Calculated properties

HF attack with Si–N bond breaking at the Si(OH)₂-NH site of a Si(OH)₂NH(SiH₂NH)₃ ring cluster representing silicon nitride in aqueous medium, plus 3 explicit H2O, etchant conc. 1 M, proceeding associatively by B3LYP-D4/C-PCM (remark: this method missed its lab check; ωB97M-V's Si-N barriers are far below those from measured etch rates) => Gibbs energy change at 25 °C on going from the structure at the foot of the ωB97M-V barrier to the one at its top 48.8 kJ mol⁻¹
breaking of the Si–O bond in the SiO₂ model compound Si(OH)₃-OSi(OH)₃ by ethanoic acid under aqueous conditions, plus 3 explicit H2O, etchant conc. 1 M, proceeding associatively by B3LYP-D4/C-PCM (remark: this method missed its lab check) => Gibbs energy change at 25 °C on going from the structure at the foot of the ωB97M-V barrier to the one at its top 70.6 kJ mol⁻¹
breaking of the Ge-O bond in a cluster model of GeO₂, GeCl₃-OGeH₃, on reaction with F⁻ in the aqueous phase, plus 3 explicit H2O, etchant conc. 1 M, proceeding associatively by B3LYP-D4/C-PCM (remark: this method missed its lab check; rough, as its top isn't a saddle) => Gibbs energy change at 25 °C on going from the structure at the foot of the ωB97M-V barrier to the one at its top 39.2 kJ mol⁻¹
the aqueous oxidation of the Ge-Ge bond of GeH(GeH3)(SiH3)-GeH3 (a cluster model of SiGe) by peracetic acid, 3 further explicit waters, etchant at 1 mol/L, one-step oxidation by B3LYP-D4/C-PCM (remark: this method missed its lab check; B3LYP-D4 and ωB97M-V disagree, so the saddle may be misplaced; ωB97M-V's barriers for Ge and SiGe are far above those from measured etch rates) => Gibbs energy change at 25 °C on going from the structure at the foot of the ωB97M-V barrier to the one at its top 122.8 kJ mol⁻¹
Si–N bond cleavage in Si(NH₂)₃-NHSi(CH₃)₃ (a cluster model of SiCN) by HF together with H₃O⁺ in aqueous solution, 3 additional explicit water molecules, 1 M preassociated etchant, associative pathway by B3LYP-D4/C-PCM (remark: this method missed its lab check; probably overstates the barrier, as another protonated group would leave first; ωB97M-V's Si-N barriers are far below those from measured etch rates) => Gibbs energy change at 25 °C on going from the structure at the foot of the ωB97M-V barrier to the one at its top 56.0 kJ mol⁻¹
oxidation of the Ge–H bond in the Ge cluster model GeH(GeH₃)₂-H by H₂O₂ in aqueous solution, 3 additional explicit water molecules, 1 M etchant, single-step oxidation by B3LYP-D4/C-PCM (remark: this method missed its lab check; B3LYP-D4 and ωB97M-V disagree, so the saddle may be misplaced; ωB97M-V's barriers for Ge and SiGe are far above those from measured etch rates) => Gibbs energy change at 25 °C on going from the structure at the foot of the ωB97M-V barrier to the one at its top 115.0 kJ mol⁻¹
reaction of the H₂PO₄⁻ anion with Ge(OH)₃–OGe(OH)₃ (model compound for GeO₂) that cleaves the Ge–O linkage in water, plus 3 explicit H2O, etchant conc. 1 M, proceeding associatively by B3LYP-D4/C-PCM (remark: this method missed its lab check) => Gibbs energy change at 25 °C on going from the structure at the foot of the ωB97M-V barrier to the one at its top 38.0 kJ mol⁻¹
NH₃-aided aqueous reaction of water with the SiO₂ model cluster Si(OSiH₃)₂F-OSiH₃ that breaks the Si–O bond, plus 3 explicit H2O, etchant conc. 1 M, proceeding associatively by B3LYP-D4/C-PCM (remark: this method missed its lab check) => Gibbs energy change at 25 °C on going from the structure at the foot of the ωB97M-V barrier to the one at its top 61.2 kJ mol⁻¹
the aqueous cleavage of the Si-N bond of Si(NH2)3-NHSiH3 (a cluster model of silicon nitride) by HF2⁻ with NH4⁺, 3 further explicit waters, etchant at 1 mol/L, its parts already together, associative path by B3LYP-D4/C-PCM (remark: this method missed its lab check; probably overstates the barrier, as another protonated group would leave first; ωB97M-V's Si-N barriers are far below those from measured etch rates) => Gibbs energy change at 25 °C on going from the structure at the foot of the ωB97M-V barrier to the one at its top 40.1 kJ mol⁻¹
Ge–H bond cleavage in Ge(OH)₃-H by HF₂⁻ in aqueous solution, plus 3 explicit H2O, etchant conc. 1 M, proceeding associatively by B3LYP-D4/C-PCM (remark: this method missed its lab check; ωB97M-V's barriers for Ge and SiGe are far above those from measured etch rates) => Gibbs energy change at 25 °C on going from the structure at the foot of the ωB97M-V barrier to the one at its top 125.3 kJ mol⁻¹
aluminum–fluorine bond cleavage in AlF₂(H₂O)₃-F by HF under aqueous conditions, pathway with the entering group first bound to the metal, at 1 M etchant with 3 more explicit waters by B3LYP-D4/C-PCM (remark: this method missed its lab check; ωB97M-V's barriers on metals are below measured ones) => Gibbs energy change at 25 °C on going from the structure at the foot of the ωB97M-V barrier to the one at its top 40.4 kJ mol⁻¹
the aqueous cleavage of the Ge-H bond of GeH(GeH3)2-H (a cluster model of germanium) by OH⁻, 3 further explicit waters, etchant at 1 mol/L, direct path with no adduct by B3LYP-D4/C-PCM (remark: this method missed its lab check; rough, as its top isn't a saddle; ωB97M-V's barriers for Ge and SiGe are far above those from measured etch rates) => Gibbs energy change at 25 °C on going from the structure at the foot of the ωB97M-V barrier to the one at its top 138.6 kJ mol⁻¹
acid hydrolysis of the Si–N bond in the SiCN cluster model Si(NH₂)₃-NHSi(CH₃)₃ by aqueous H₃O⁺, plus 3 explicit H2O, etchant conc. 1 M, proceeding associatively by B3LYP-D4/C-PCM (remark: this method missed its lab check; probably overstates the barrier, as another protonated group would leave first; ωB97M-V's Si-N barriers are far below those from measured etch rates) => Gibbs energy change at 25 °C on going from the structure at the foot of the ωB97M-V barrier to the one at its top 48.6 kJ mol⁻¹
aqueous cleavage of the Ge-H bond of GeH(GeH3)2-H (a cluster model of germanium) by HF with HCl, 1 M pre-complexed etchant, +3 explicit H2O, direct reaction, no adduct formed by B3LYP-D4/C-PCM (remark: this method missed its lab check; ωB97M-V's barriers for Ge and SiGe are far above those from measured etch rates) => Gibbs energy change at 25 °C on going from the structure at the foot of the ωB97M-V barrier to the one at its top 115.3 kJ mol⁻¹
reaction of the HF₂⁻ anion with Sc(OH)₂(H₂O)–NHSc(OH)₂(H₂O) (model compound for ScN) that cleaves the Sc–N linkage in water, pathway with the entering group first bound to the metal, at 1 M etchant with 3 more explicit waters by B3LYP-D4/C-PCM (remark: this method missed its lab check; the metal has fewer neighbors than in many solids, so may react far more easily than its film; the metal may hold too few waters; ωB97M-V's barriers on metals are below measured ones; forms with a further bridge, which can be much lower, were left out) => Gibbs energy change at 25 °C on going from the structure at the foot of the ωB97M-V barrier to the one at its top 46.4 kJ mol⁻¹
aqueous germanium–hydrogen bond oxidation in the Ge(SiH₃)₂(OH)–H cluster model of SiGe with HO₂⁻ as the oxidizing agent, extra explicit H2O: 3, etchant: 1 mol/L, reaction type: multistep oxidation by B3LYP-D4/C-PCM (remark: this method missed its lab check; ωB97M-V's barriers for Ge and SiGe are far above those from measured etch rates) => Gibbs energy change at 25 °C on going from the structure at the foot of the ωB97M-V barrier to the one at its top 105.1 kJ mol⁻¹
cleavage of the Si–N bond by H₃PO₄ in water for the Si(NH₂)₃-NHBH₂ cluster model of SiBN, plus 3 explicit H2O, etchant conc. 1 M, proceeding associatively by B3LYP-D4/C-PCM (remark: this method missed its lab check; probably overstates the barrier, as another protonated group would leave first; ωB97M-V's Si-N barriers are far below those from measured etch rates) => Gibbs energy change at 25 °C on going from the structure at the foot of the ωB97M-V barrier to the one at its top 95.1 kJ mol⁻¹
hydrolysis of the Si–Br bond in SiH₂(SiH₃)–Br (a cluster model of halogen-etched silicon) in aqueous solution, in neat water with 3 additional explicit waters, associative route by B3LYP-D4/C-PCM (remark: this method missed its lab check; rough, as its top isn't a saddle) => Gibbs energy change at 25 °C on going from the structure at the foot of the ωB97M-V barrier to the one at its top 27.8 kJ mol⁻¹
the aqueous cleavage of the Hf-O bond of Hf(OH)3-OHf(OH)3 (a cluster model of HfO2) by F⁻, no further explicit waters, etchant at 1 mol/L, a path on which the metal first binds the new group by B3LYP-D4/C-PCM (remark: this method missed its lab check; the metal has fewer neighbors than in many solids, so may react far more easily than its film; the metal may hold too few waters; with so few waters the separated reactants lie too high, so the etchant seems too reactive; ωB97M-V's barriers on metals are below measured ones; forms with a further bridge, which can be much lower, were left out) => Gibbs energy change at 25 °C on going from the structure at the foot of the ωB97M-V barrier to the one at its top 111.3 kJ mol⁻¹
aqueous cleavage of the Si-O bond of Si(OH)2-O in the ring Si(OH)2O(SiH2O)4 (a cluster model of SiO2) by HF2⁻, plus 3 explicit H2O, etchant conc. 1 M, proceeding associatively by B3LYP-D4/C-PCM (remark: this method missed its lab check) => Gibbs energy change at 25 °C on going from the structure at the foot of the ωB97M-V barrier to the one at its top 61.1 kJ mol⁻¹
hydrolytic Hf–N bond cleavage with H₃O⁺ in acidic aqueous solution (oxidised hafnium nitride surface modelled as a Hf(OH)₃-NH₂ cluster), 1 M etchant, +3 explicit H2O, hydrolytic cleavage by B3LYP-D4/C-PCM (remark: this method missed its lab check; the metal has fewer neighbors than in many solids, so may react far more easily than its film; the metal may hold too few waters; ωB97M-V's barriers on metals are below measured ones) => Gibbs energy change at 25 °C on going from the structure at the foot of the ωB97M-V barrier to the one at its top 47.1 kJ mol⁻¹
aqueous silicon–hydrogen bond oxidation in the SiH(SiH₃)₂–H cluster model of Si with H₂O₂ as the oxidizer, extra explicit H2O: 3, etchant: 1 mol/L, reaction type: multistep oxidation by B3LYP-D4/C-PCM (remark: this method missed its lab check) => Gibbs energy change at 25 °C on going from the structure at the foot of the ωB97M-V barrier to the one at its top 140.6 kJ mol⁻¹
Si-N bond breaking by F⁻ (aqueous, SiO_xN_y cluster model Si(NHSiH₃)(OSiH₃)(OH)-NHSiH₃), plus 3 explicit H2O, etchant conc. 1 M, proceeding associatively by B3LYP-D4/C-PCM (remark: this method missed its lab check; ωB97M-V's Si-N barriers are far below those from measured etch rates) => Gibbs energy change at 25 °C on going from the structure at the foot of the ωB97M-V barrier to the one at its top 82.4 kJ mol⁻¹
oxidative attack of H₂O₂ on the Si–Si bond of the SiGe model cluster Si(GeH₃)₂(OH)-SiH₃ in aqueous solution, extra explicit H2O: 3, etchant: 1 mol/L, reaction type: multistep oxidation by B3LYP-D4/C-PCM (remark: this method missed its lab check) => Gibbs energy change at 25 °C on going from the structure at the foot of the ωB97M-V barrier to the one at its top 102.3 kJ mol⁻¹